Calculations on electrons in the conduction band of trigonal thulium oxysulfide (P-3m1, no. 164) with HSE06 yield a maximum S²σ/τ at 300 K of 9.4 ×10¹⁰ W/(m K² s), a maximum S²σ/τ at 600 K of 26 ×10¹⁰ W/(m K² s) and a maximum S²σ/τ at 900 K of 47 ×10¹⁰ W/(m K² s). Calculations on p-type conduction in orthorhombic TiAg2BaS4 (I222, no. 23) with HSE06 + SOC yield a maximum S²σ/τ at 300 K of 2.6 ×10¹⁰ W/(m K² s), a maximum S²σ/τ at 600 K of 7.0 ×10¹⁰ W/(m K² s) and a maximum S²σ/τ at 900 K of 12 ×10¹⁰ W/(m K² s). Calculations on electrons in the conduction band of triclinic C16H11Cl4CsO6 (P-1, no. 2) with HSE06 + SOC yield a maximum S²σ/τ at 300 K of 5.4 ×10¹⁰ W/(m K² s), a maximum S²σ/τ at 600 K of 8.7 ×10¹⁰ W/(m K² s) and a maximum S²σ/τ at 900 K of 8.5 ×10¹⁰ W/(m K² s). With HSE06 + SOC, we obtain for p-type conduction in wolframite-type magnesium molybdate a maximum S²σ/τ at 300 K of 24 ×10¹⁰ W/(m K² s), a maximum S²σ/τ at 600 K of 38 ×10¹⁰ W/(m K² s) and a maximum S²σ/τ at 900 K of 41 ×10¹⁰ W/(m K² s).